{"formula": "MoS2Se2W", "sg": "Pm", "case": "+1.5% biaxial strain in the (001) plane", "xc": "PBE+D3(BJ)", "first-shell Mo bond distance (max.) [Å]": 2.533, "strain component in the direction normal to (001) [%]": -0.828}
{"formula": "AgMo", "sg": "Cmmm", "case": "-1% uniaxial strain along [001]", "xc": "GGA-PBE", "first-shell Mo bond distance (max.) [Å]": 3.399, "avg. transverse strain εT [%]": 0.302}
{"formula": "Mo3Te8Zr", "sg": "Pm", "case": "at 2 GPa", "xc": "rVV10", "first-shell Mo bond distance (max.) [Å]": 3.072, "relative volume change [%]": -4.120}
{"formula": "Ti4MoCN4", "sg": "Imm2", "case": "+2.25% uniaxial strain along [010]", "xc": "GGA-PBE", "first-shell Mo bond distance (max.) [Å]": 2.183, "avg. transverse strain εT [%]": -0.388}
{"formula": "Ge2MoSi2W", "sg": "Amm2", "case": "+0.5% biaxial strain in the (001) plane", "xc": "GGA-PBE", "first-shell Mo bond distance (max.) [Å]": 2.741, "strain component in the direction normal to (001) [%]": -0.206}
{"formula": "BiCrMoSb3", "sg": "Pm", "case": "-2.4% uniaxial strain along [100]", "xc": "GGA-PBEsol", "first-shell Mo bond distance (max.) [Å]": 2.812, "avg. transverse strain εT [%]": 0.891}
{"formula": "Mo4S5SeTe2", "sg": "Cm", "case": "-0.75% biaxial strain in the (100) plane", "xc": "rev-vdW-DF2", "first-shell Mo bond distance (max.) [Å]": 2.717, "strain component in the direction normal to (100) [%]": 0.428}
{"formula": "Cr2MoSi6", "sg": "C222", "case": "+0.5% biaxial strain in the (001) plane", "xc": "GGA-PBE", "first-shell Mo bond distance (max.) [Å]": 2.609, "strain component in the direction normal to (001) [%]": -0.265}